Within r2SCAN+rVV10, one Al atom on free-standing pristine graphene, at 2% biaxial tension (where it lands) (remark: this method missed its lab check) is found to have a normal distance to the central plane of the 2D layer of 2.09 Å. a Si vacancy with added H near the interface of SiO2 on the polar faces of 4H-SiC (distance from interface 1 3.2 Å, within 4H-SiC, (0001) Si-face in contact with SiO$_{2}$) was studied in HISS (remark: one site in one model; the defect moves or rebonds away from this site; the same calculation in HSE06 missed its lab check), where its +1/-1 trap level above the valence band edge of 4H-SiC equals 1.59 eV. Within r2SCAN on HSE06 geometries, carbon replacing oxygen ($\mathrm{C_{O}}$) in HfZrO$_{4}$ (HZO) [Pc, monoclinic] (polar orthorhombic phase, Hf and Zr in alternate (001) planes, charge -1, spin 1/2, on the O site with 2 Hf and 2 Zr at a mean 2.19 Å, about C1 symmetry, nucleus: O with 2 Zr at 2.13 to 2.25 Å and 2 Hf at 2.15 to 2.27 Å, 2.53 Å from the atom with the most spin) (remark: this charge is never the stable one) is found to have a ¹⁷O quadrupole coupling constant of -1.21 MHz and an integrated spin magnetization in the atom's Voronoi volume of 0.067 electrons. Within rev-vdW-DF2, SiN(C(CH$_{3}$)(NCH$_{3}$))(CH$_{3}$) on a (111)-oriented Ni surface is found to have a d(N_ads–Ni_surf), shortest of 1.99 Å, a d(Si_ads–Ni_surf), shortest of 2.13 Å, a longest carbon-nitrogen bond length in the adsorbate of 1.47 Å, an intra-adsorbate C–C bond length of 1.50 Å and a r(N–Si) within the adsorbate of 1.76 Å. Within HSE06 on r2SCAN geometries, a Ga atom (bonded to 4 O; 2.71 Å from the defect) at interstitial H (charge -1; as a hydroxyl; nearest metals Ga at 2.5 Å, Ga at 2.7 Å, In at 2.7 Å, Ga at 3.3 Å and Zn at 3.3 Å) in low-density amorphous InGaZnO$_{4}$ (5.24 g/cm³) (remark: such values missed their lab check; a learned potential made the glass; metals trap two of the electrons, and in HSE06 such forms are almost never as stable as charge +1; includes a lasting rearrangement of the glass) is found to have a ⁷¹Ga quadrupole coupling C_Q (eQV_zz/h) of 7.2 MHz. The carbon-copper pair ($\mathrm{C_{Si}}$–$\mathrm{Cu_{i}}$) in alpha-quartz silica (charge +1, C2 symmetry, local vibrational mode: the 2nd highest of 4, in a phonon gap) was studied in r2SCAN (remark: its lab check passed, but had no case like this; the structure may be metastable in r2SCAN), where its mode frequency (harmonic) equals 977 cm^-1 and its harmonic frequency with ¹³C substituted for ¹²C at the defect C atom equals 962 cm^-1. the gas-phase reaction AlCl2(NEt2) → AlCl2 + NEt2 was studied in PBE0-D3(BJ) (remark: not checked against measurements), where its reaction enthalpy for bond cleavage at 298 K equals 363.0 kJ mol⁻¹ and its entropy of reaction, ΔS$_{rxn}$ (T = 298 K, P = 1 bar) equals 189 J/(mol K). the Mo(C$_{2}$H$_{5}$)F$_{2}$/Mo(110) adsorption system was studied in rev-vdW-DF2, where its q$_{ads}$ (Bader) equals -0.72 e, its ΔWF on adsorption, 1.12 nm² per adsorbate equals 0.39 eV and its highest unscaled harmonic adsorbate frequency ω$_{max}$ equals 2995 cm^-1. Within r2SCAN, a Ga atom (neighbours O at 1.82, 1.84 and 1.85 Å; nearest metal In at 2.96 Å; 2.19 Å from the defect) at an O vacancy holding one H (charge 0; as H on metal; the missing O was bonded to 2 In and 2 Ga; nearest metals In at 1.7 Å, Zn at 1.8 Å, Ga at 2.2 Å, Ga at 3.2 Å and Ga at 3.6 Å) in In-Ga-Zn oxide (amorphous, 2:3:1 metal atomic ratio) (remark: not checked against measurements; a learned potential made the glass; it may ionize in a larger cell; this method's Ga and In couplings were 30 to 70% too small in two measured radicals; the isotropic part lacks core polarization; this form is never the stable one in HSE06) is found to have an isotropic hyperfine parameter for ⁶⁹Ga of 625 MHz, a ⁶⁹Ga principal HFCC (smallest in magnitude) of 581 MHz, a ⁶⁹Ga hyperfine tensor eigenvalue of second-largest magnitude of 588 MHz and a principal ⁶⁹Ga HFCC (largest in magnitude) of 707 MHz. Within LDA, wurtzite AlN with Ca on 16.7% of the cation sites and Ge on 16.7% of the cation sites (stress-free, one quasi-random Al32Ca8Ge8N48 cell) is found to have an ε$_{⊥}$^S (static, E ⊥ c) of 9.57 and a clamped static relative permittivity along the c axis of 10.88. Within PBEsol ΔSCF on r2SCAN geometries, Si on Hf's site next to interstitial F in monoclinic HfO2 [P21/c] (charge -1, atom: F with 1 Si at 1.54 Å, part of the defect) (remark: such values missed their lab check, which had only other elements) is found to have a F 1s BE shift referenced to the fluorine-on-oxygen defect with charge +1 of -0.75 eV. the oxygen vacancy (V_O) after addition of H and F, in the interfacial region of amorphous SiO$_{2}$ on amorphous InGaZnO$_{4}$ (model 2) (0.4 Å into the a-SiO$_{2}$ from interface 1) was studied in r2SCAN (remark: one site in one model; one charge is only metastable; includes a wider rearrangement of the stack; its depth differs with its charge; the same calculation in HSE06 missed its lab check), where its defect level (+2/0) above E$_{V}$ of a-InGaZnO$_{4}$ equals 2.21 eV. the aqueous reaction H3PO4 + Ga(OH)2(NHGa(OH)2(H2O))(H2O) → P(O)(OH)2(OGa(OH)2(H2O)) + Ga(OH)2(NH2)(H2O) (undissociated solutes at 1 mol L⁻¹ in pure water, no explicit solvent molecules) was studied in ωB97M-V/C-PCM//B3LYP-D4 (remark: checked against only a few measurements), where its Gibbs free energy change for the reaction at 25 °C equals -45.3 kJ mol⁻¹. An O atom (bonded to 1 In, 1 Ga and 1 Zn; 3.36 Å from the defect) at an O vacancy (charge 0; the missing O was bonded to 1 Ga and 2 Zn; nearest metals Ga at 1.6 Å, Zn at 1.6 Å, Zn at 2.8 Å, Zn at 3.0 Å and Zn at 3.3 Å) in In-Ga-Zn oxide (amorphous, 2:1:1 metal atomic ratio) was studied in r2SCAN (remark: not checked against measurements; a learned potential made the glass; with the core hole its sign may differ), where its O 1s XPS binding energy shift (initial-state approximation) referenced to the mean of all O sites in the defect-free film equals -0.30 eV and its initial-state O 1s core-level binding energy shift relative to the same atom in the defect-free structure equals -0.04 eV. Within LAK on r2SCAN geometries, an In atom (bonded to 5 O at 2.09 to 2.28 Å) in In-Ga-Zn oxide (amorphous, 3:1:2 metal atomic ratio) (quenched sample no. 6, free of defects) (remark: such values missed their lab check, which had only other elements; a learned potential made the glass) is found to have a ¹¹⁵In nuclear quadrupole coupling constant (C_Q) of 356 MHz. An O atom (bonded to 2 In and 1 Ga; to 1 In and 2 Ga without the defect; 3.71 Å from the defect) at an O vacancy (charge 0; the missing O was bonded to 1 In and 2 Ga; nearest metals In at 1.7 Å, Ga at 1.8 Å, Ga at 2.5 Å, Ga at 3.3 Å and In at 3.4 Å) in amorphous In-Ga oxide (In:Ga = 2:1) was studied in HSE06 on r2SCAN geometries (remark: such values missed their lab check; a learned potential made the glass; includes a lasting rearrangement of the glass), where its ¹⁷O C_Q equals 6.76 MHz.